Calculated properties

formula, case, theory, remark, lower limit of log10 of the uptake rate on TiN(100) over that on SiO2 at 150 °C, lower limit of log10 of the uptake rate on TiN(100) over that on SiO2 at 250 °C, lower limit of log10 of the uptake rate on TiN(100) over that on SiO2 at 350 °C, upper end of the estimated range of log10 of the TiN(100)-to-SiO2 uptake rate ratio at 150 °C, upper end of the estimated range of log10 of the TiN(100)-to-SiO2 uptake rate ratio at 250 °C, upper end of the estimated range of log10 of the TiN(100)-to-SiO2 uptake rate ratio at 350 °C
bare TiN(100) versus amorphous SiO2 with 4.1 OH per nm², "initial uptake of (1-ethyl-1,4-cyclohexadiene)(ethylbenzene)ruthenium after the inhibitor pyridine (100 Pa; a full layer wherever it stays), precursor at 10 Pa", transition-state theory on r2SCAN+rVV10 (no better than guessing on published processes), "this method missed its lab check on sticking probabilities; first steps on ideal surfaces, not a film's selectivity; one patch of a glass that a learned potential made; the limits are for a further step that takes 1 s or no time; the reference surface relaxed to a lower form; the slab has a lower form; this approach missed its lab check on selectivity; uptake on SiO2 is rough; uptake on TiN(100) may be too low", -71.8, -58.9, -49.5, -67.4, -51.7, -41.9